Computed values

* (311) ZnGaAl2 surface in P4/mmm, No. 123: r2SCAN+rVV10 WF 4.34 eV